FeI₂, 2D form by PBE -> lattice constant a 4.029 Å, mean distance to the nearest neighbour 2.830 Å, height between the outermost atoms 3.224 Å, shortest distance from I to its first shell of neighbours 2.830 Å, longest distance from I to its first shell of neighbours 2.830 Å